Computed values

According to rev-vdW-DF2//r2SCAN+rVV10, the reaction AlCl3 → AlCl* + Cl* + Cl* at a full inhibitor layer of butanethiol (bound by BuSH → C4H9S* + ½ H2; 5.9 per nm²) on bare Mo(110) (1.54 nm² cell) (remark: not checked against measurements; the inhibitors move aside, over an unknown barrier) has a reaction energy from the separated reactants to the adsorbed products of 0.33 eV.

At the rev-vdW-DF2//r2SCAN+rVV10 level, the reaction O-[C2H6ClSi]* + HfCl4 → O-HfCl3* + [C2H6ClSi]Cl at a full inhibitor layer of dichlorodimethylsilane (bound by SiMe2Cl2 + H* → SiC2H6Cl* + HCl; 3.3 per nm²) on amorphous HfO2 with 6.7 OH per nm² (1.19 nm² cell) (remark: not checked against measurements; one patch of a glass that a learned potential made) shows a reaction energy from the separated reactants to the adsorbed products of -0.02 eV and a ΔE, separated reactants → separated products of 0.48 eV.

According to HSE06-D3(BJ)//r2SCAN+rVV10, the reaction Si-H* + HfCp(NMe2)3 → Si-NMe2* + HfH(C5H5)(NMe2)2 (HfCp(NMe2)3 = (cyclopentadienyl)tris(dimethylamido)hafnium) on (0001) face of 4H-SiC with a single hydrogen atom on every outermost silicon (0.98 nm² cell) (remark: not checked against measurements; on the hexagonally stacked one of this polytype's two terraces) has a reaction energy from the separated reactants to the adsorbed products of -0.24 eV, a ΔE, separated reactants → separated products of 0.60 eV and a desorption energy of the gaseous by-product of 0.84 eV.

According to rev-vdW-DF2//r2SCAN+rVV10, the reaction O-[C4H12NSi]* + Ru(EtCp)2 → O-Ru(EtCp)* + [C4H12NSi]EtCp (Ru(EtCp)2 = bis(ethylcyclopentadienyl)ruthenium) at a full inhibitor layer of bis(dimethylamino)dimethylsilane (bound by SiMe2(NMe2)2 + H* → SiC4H12N* + C2H7N; 2.0 per nm²) on native oxide of molybdenum, modeled as amorphous MoO3 with 4.1 OH per nm² (1.46 nm² cell) (remark: not checked against measurements; one patch of a glass that a learned potential made) has a ΔE, separated reactants → separated products of 2.47 eV.

According to r2SCAN+rVV10, the reaction [C2H6N]* + HfCl4 → Cl* + [C2H6N]HfCl3* at a full inhibitor layer of (dimethylamino)trimethylsilane (bound by SiMe3(NMe2) → SiC3H9* + C2H6N*; 1.2 per nm²) on W(110) with a (2×1) overlayer of 0.5 ML O in threefold hollow sites (1.70 nm² cell) (remark: not checked against measurements; other bonds change too) has a reaction energy from the separated reactants to the adsorbed products of -1.93 eV and a ΔE, separated reactants → separated products of 0.31 eV.

At the optB88-vdW//r2SCAN+rVV10 level, the reaction Mo(PhEt)(PhEt·H)* + H2 → MoH(PhEt)* + PhEt·H2 on O-Mo(PhEt)(PhEt·H)*-modified a-TiO2 (4.1 OH per square nanometre), the chemisorbed product of O-H* + Mo(PhEt)2 → O-Mo(PhEt)(PhEt·H)* (1.46 nm² cell) (remark: not checked against measurements; one patch of a glass that a learned potential made; other bonds change too; the precursor's own reaction is doubtful) shows a reaction energy from the separated reactants to the adsorbed products of 0.59 eV, a ΔE, separated reactants → separated products of 1.45 eV and a desorption energy of the gaseous by-product of 0.86 eV.

According to r2SCAN+rVV10, the reaction [C6H6N]* + HfCl4 → Cl* + [C6H6N]HfCl3 at a full inhibitor layer of aniline (bound by aniline → C6H6N* + H*; 2.7 per nm²) on bare amorphous Al2O3 substrate (1.11 nm² cell) (remark: not checked against measurements; one patch of a glass that a learned potential made) has a ΔE, separated reactants → separated products of 0.31 eV.

At the rev-vdW-DF2//r2SCAN+rVV10 level, the reaction MoH2(C5H5)* + H2 → MoH3* + CpH on amorphous WO3 with 4.1 OH per nm² (a model of tungsten's native oxide), carrying the product of O-H* + MoCp2H2 → O-MoH2(C5H5)* + CpH (1.46 nm² cell) (remark: not checked against measurements; one patch of a glass that a learned potential made) shows a ΔE, separated reactants → separated products of 1.62 eV.

At the rev-vdW-DF2//r2SCAN+rVV10 level, the reaction Ge-H* + MoF6 → Ge-F* + MoHF5 on Si0.5Ge0.5(100)-(2×1):H (1 H per dimer atom) (1.22 nm² cell) (remark: not checked against measurements; one random arrangement of the alloy) shows a reaction energy from the separated reactants to the adsorbed products of 0.27 eV, a ΔE, separated reactants → separated products of 0.91 eV and a desorption energy of the gaseous by-product of 0.64 eV.

At the ωB97M-V//r2SCAN+rVV10 level, the reaction N-H* + HfCl4 → N-HfCl3* + HCl at a full inhibitor layer of butanethiol (bound by BuSH + NH2* → C4H9S* + NH3; 3.4 per nm²), less one molecule per cell, on Si(100)-(2×1) surface with one NH2 and one H per dimer and all NH2 groups aligned on one side of the row (1.18 nm² cell) (remark: not checked against measurements) shows a reaction energy from the separated reactants to the adsorbed products of -0.22 eV and a ΔE, separated reactants → separated products of 0.11 eV.

According to optB88-vdW//r2SCAN+rVV10, the reaction Mo(PhEt)2 → C16H19Mo* + H* (by C-H scission, with the H going to the surface's N; Mo(PhEt)2 = bis(ethylbenzene)molybdenum) on clean c-TaN(100), distorted (1.54 nm² cell) (remark: not checked against measurements; a structure isn't fully relaxed; its electronic state is in doubt; the ideal slab's distortion is peculiar to this cell) has a reaction energy from the separated reactants to the adsorbed products of -1.45 eV.

At the r2SCAN+rVV10 level, the reaction [C4H9S]* + MoCl5 → Cl* + [C4H9S]MoCl4 at a full inhibitor layer of butanethiol (bound by BuSH → C4H9S* + ½ H2; 5.4 per nm²) on clean platinum (111) surface (1.67 nm² cell) (remark: not checked against measurements) shows a reaction energy from the separated reactants to the adsorbed products of -1.12 eV.

At the r2SCAN+rVV10 level, the reaction O-H* + Mo(MeCp)(CO)2(NO) → O-Mo(CO)2(NO)* + MeCpH (Mo(MeCp)(CO)2(NO) = dicarbonyl(methylcyclopentadienyl)(nitrosyl)molybdenum) at a full inhibitor layer of bis(dimethylamino)dimethylsilane (bound by SiMe2(NMe2)2 + H* → SiC4H12N* + C2H7N; 2.1 per nm²) on a-SiO2 with an OH site density of 4.1 sites/nm² (1.45 nm² cell) (remark: not checked against measurements; one patch of a glass that a learned potential made; the slab has a lower form) shows a reaction energy from the separated reactants to the adsorbed products of 0.03 eV and a ΔE, separated reactants → separated products of 0.70 eV.

At the optB88-vdW//r2SCAN+rVV10 level, the reaction Ru(C5H5)Et(CO)* + H2 → RuH(C5H5)(CO)* + C2H6 on AlN(0001), with NH2 on three in four of the top Al atoms and NH3 on the rest, carrying the product of RuCpEt(CO)2 → Ru(C5H5)Et(CO)* + CO (1.00 nm² cell) (remark: not checked against measurements; other bonds change too; the gaseous product is hardly bound there; the polar slab has an unscreened field; the precursor's own reaction is doubtful) shows a reaction energy from the separated reactants to the adsorbed products of -0.49 eV.

At the optB88-vdW//r2SCAN+rVV10 level, the reaction HfCp2Cl2 → Hf(C5H5)2Cl* + Cl* (HfCp2Cl2 = dichlorobis(cyclopentadienyl)hafnium) on clean cobalt (0001) surface (0.84 nm² cell) (remark: not checked against measurements) shows an E(adsorbed products) − E(separated reactants), with the surface annealed of -1.80 eV.

At the rev-vdW-DF2//r2SCAN+rVV10 level, the reaction HfCp(OMe)3 → Hf(C5H5)(OMe)2* + OMe* (HfCp(OMe)3 = (cyclopentadienyl)trimethoxohafnium) at a full inhibitor layer of acetic acid (bound by AcOH → C2H3O2* + ½ H2; 6.7 per nm²) on clean copper (111) surface (1.48 nm² cell) (remark: not checked against measurements; the inhibitors move aside, over an unknown barrier) shows a reaction energy from the separated reactants to the adsorbed products of 0.33 eV.

At the optB88-vdW//r2SCAN+rVV10 level, the reaction Hf(MeCp)2Me2 → C14H19Hf* + H* (by C-H scission, on the surface's metal atoms; Hf(MeCp)2Me2 = dimethylbis(methylcyclopentadienyl)hafnium) on TiN (100), bare (1.78 nm² cell) (remark: not checked against measurements; other bonds change too) shows an E(adsorbed products) − E(separated reactants), with the surface annealed of -0.86 eV.

According to ωB97M-V//r2SCAN+rVV10, the reaction HfCl4 → HfCl3* + Cl* at a full inhibitor layer of aniline (bound by aniline + OH* → C6H6N* + H2O; 3.3 per nm²) on (0001)-oriented hexagonal La2O3 with a hydroxyl-terminated surface carrying 10.0 OH sites per nm² (1.20 nm² cell) (remark: not checked against measurements; a surface atom is drawn up, over an unknown barrier; other bonds change too; the slab has a lower form; the surface has many forms, and lower ones may exist) has a reaction energy from the separated reactants to the adsorbed products of -1.24 eV.

At the r2SCAN+rVV10 level, the reaction Hf(NEtMe)4 → Hf(NEtMe)3* + NEtMe* (Hf(NEtMe)4 = tetrakis(ethylmethylamido)hafnium) on Ru(0001), with a full layer of H in fcc hollows (1.01 nm² cell) (remark: not checked against measurements) shows an E(adsorbed products) − E(separated reactants), with the surface annealed of -0.75 eV.

At the r2SCAN+rVV10 level, the reaction Ru(cymene)(C6H7)* + H2 → Ru(C6H7)(H2)* + cymene (with the co-reactant's H-H bond parted) on Cu2O(100) with 5.6 bridging OH per nm² (a model of copper's native oxide), carrying the product of Ru(cymene)(chd) → C16H21Ru* + H* (by C-H scission, and then H2O leaves to the gas, taking the surface's OH with it) (1.43 nm² cell) (remark: not checked against measurements; the precursor's own reaction is doubtful) shows a ΔE, separated reactants → separated products of 1.63 eV.

According to HSE06-D3(BJ)//r2SCAN+rVV10, the reaction O-H* + HfCl4 → O-HfCl3* + HCl at a full inhibitor layer of 3-hexyne (bound by hexyne + H* → C6H11*; 2.8 per nm²), less one molecule per cell, on wurtzite CoO(0001) with 5.7 bridging OH per nm² (a model of native cobalt oxide) (1.40 nm² cell) (remark: not checked against measurements) has a ΔE, separated reactants → separated products of -2.01 eV.

At the rev-vdW-DF2//r2SCAN+rVV10 level, the reaction Mo(NtBu)2(NMe2)* + H2 → MoH(NtBu)(NHtBu)(NMe2)* on β-Si3N4(0001) with 6.0 OH and 6.0 NH per nm², carrying the product of O-H* + Mo(NtBu)2(NMe2)2 → O-Mo(NtBu)2(NMe2)* + HNMe2 (1.50 nm² cell) (remark: not checked against measurements; the precursor's own reaction is doubtful; the slab has a lower form) shows a reaction energy from the separated reactants to the adsorbed products of 0.07 eV.

At the r2SCAN+rVV10 level, the reaction Ge-H* + MoOCl4 → Ge-Cl* + MoHOCl3 on 2×1-reconstructed Ge(100) with both atoms of each dimer terminated by one H apiece (1.28 nm² cell) (remark: not checked against measurements) shows a reaction energy from the separated reactants to the adsorbed products of -0.48 eV, a ΔE, separated reactants → separated products of -0.07 eV and a desorption energy of the gaseous by-product of 0.41 eV.

At the rev-vdW-DF2//r2SCAN+rVV10 level, the reaction Ru(EtCp)2 → Ru(EtCp)* + EtCp* (Ru(EtCp)2 = bis(ethylcyclopentadienyl)ruthenium) at a full inhibitor layer of aniline (bound by aniline → aniline*; 1.3 per nm²) on clean iridium (111) surface (1.59 nm² cell) (remark: not checked against measurements) shows a reaction energy from the separated reactants to the adsorbed products of -1.68 eV.

According to optB88-vdW//r2SCAN+rVV10, the reaction [C6H6N]* + MoO2Cl2 → Cl* + [C6H6N]MoO2Cl at a full inhibitor layer of aniline (bound by aniline → C6H6N* + ½ H2; 3.0 per nm²) on clean rhodium (111) surface (0.99 nm² cell) (remark: not checked against measurements; its electronic state is in doubt; r2SCAN+rVV10's magnetism here may be an artefact) has a reaction energy from the separated reactants to the adsorbed products of -0.36 eV.